Task: estimate the PBEsol result for Ag2CuPS4 [I-4].
Answer: computed smallest direct gap 1.130 eV

Q: What does PBEsol give for the (101) surface of Mg5Pt3 [I4/mcm] (4.7 Å film) (remark: doubtful)?
A: The density of states within about 0.2 eV of the Fermi level is 0.406 states/eV per atom.

Q: What does HSE06 give for the (100) surface plane of tetragonal Al₂InNP₂ [I4̄m2] (7.5-Å-thick slab)?
A: The surface energy is 0.71 J/m².

Task: estimate the LDA result for a freestanding sheet of tetragonal CrCu₂Se₄ [I4̄2m] (3-layer slab).
Answer: ionization potential 5.14 eV

Task: estimate the HISS result for the (110) surface plane of orthorhombic RuTi₂ [Cmcm] (8.9-Å-thick slab).
Answer: computed band gap 0.00 eV

Q: What does HSEsol give for the (101) surface plane of tetragonal Mn₄Cr₃ [I4/mmm] (8.2-Å-thick slab) (remark: doubtful: it includes the strain energy of another functional's geometry)?
A: The surface energy is 3.95 J/m².

Q: What does r²SCAN+D3(BJ) give for TaWMo3S10 [Cm]?
A: The mean spacing of the layers is 6.053 Å.

Q: What does r²SCAN+D3(BJ)+SOC give for a neutral Se antisite on the Sn site (site 2 of 2) in trigonal Sn₂Ti₂TaSe₁₀ [P3m1] (45-atom supercell)?
A: The density of states within about 0.4 eV of the Fermi level is 0.296 states/eV per atom.